First-principles data

Crystal & Space group & Theory & Formation energy [eV per atom] \\
\hline
Hf5 In5 Ti2 & C2/m, no. 12 & r²SCAN & -0.20 \\
Am1 Fr1 Te2 & R-3m, no. 166 & r2SCAN+rVV10 & -1.40 \\
La1 Mg7 & P-6m2, no. 187 & r²SCAN & 0.03 \\
Ag1 Ni1 S3 Ti1 & P21/m, no. 11 & r²SCAN & -0.83 \\
Hf3Pd4 & R-3 & r²SCAN & -0.73 \\
Mg3 Ni1 Y1 & P21/m, no. 11 & r²SCAN & -0.15 \\
HfNiPdZn & I-4m2 & r²SCAN & -0.52 \\
Co1 Ga1 V1 & P63/mmc, no. 194 & r²SCAN & -0.20 \\